DFT results

ScLuO3 (C2/m) was studied in mBJ, where its hole effective mass m_h* harmonically averaged over directions equals 1.944 mₑ. Within r2SCAN, Ge2ZrHfO6 (P4/mmm, No. 123) (remark: doubtful) is found to have a hole effective mass m_h* harmonically averaged over directions of 1.613 mₑ. Within PBEsol, SiO2 (C2221, No. 20) (-3% biaxial strain in the (100) plane) (remark: doubtful) is found to have a hole effective mass m_h* harmonically averaged over directions of 2.489 mₑ. GeZrO4 (Cmmm, No. 65) was studied in r2SCAN, where its hole effective mass m_h* harmonically averaged over directions equals 1.704 mₑ, its isotropic shear modulus μ (Hill approximation) equals 113.0 GPa, its Hill-averaged Young's modulus equals 291.0 GPa, its Poisson's ratio ν_H in the Hill approximation equals 0.287 and its longitudinal wave velocity of the polycrystalline aggregate equals 8.180 km/s. In2GaAlO6 (R3, No. 146) was studied in LDA, where its hole effective mass m_h* harmonically averaged over directions equals 1.666 mₑ. Within RPBE+D3, SnGeSi2O8 (Cmmm, No. 65) (-1.6% biaxial strain in the (001) plane) is found to have a hole effective mass m_h* harmonically averaged over directions of 1.367 mₑ. Within LDA, Sr2ZrSnO6 (C2/m) is found to have a hole effective mass m_h* harmonically averaged over directions of 2.148 mₑ, an isotropic shear modulus μ (Hill approximation) of 73.65 GPa, a Hill-averaged Young's modulus of 193.0 GPa, a Poisson's ratio ν_H in the Hill approximation of 0.310 and a longitudinal wave velocity of the polycrystalline aggregate of 6.666 km/s. Within PBEsol, Ge3C5 (P-43m, No. 215) is found to have a hole effective mass m_h* harmonically averaged over directions of 0.580 mₑ, an isotropic shear modulus μ (Hill approximation) of 179.8 GPa, a Hill-averaged Young's modulus of 426.1 GPa, a second-order elastic constant C11 of 405.8 GPa and a second-order elastic constant C12 of 135.0 GPa. Within revPBE, TaNbV2O10 (Pm, No. 6) (-2% uniaxial strain along [010]) is found to have a hole effective mass m_h* harmonically averaged over directions of 2.869 mₑ. ZrPtS4 (P2/m, No. 10) (-1% biaxial strain in the (100) plane) was studied in PBE+rVV10L, where its hole effective mass m_h* harmonically averaged over directions equals 0.522 mₑ. ScGaAlN3 (P3m1, No. 156) (+5.4% shear strain between [1-100] and [11-20]) was studied in GLLB-SC, where its hole effective mass m_h* harmonically averaged over directions equals 0.686 mₑ. TlNa2AgO2 (I4mm, No. 107) was studied in PBE, where its hole effective mass m_h* harmonically averaged over directions equals 1.128 mₑ.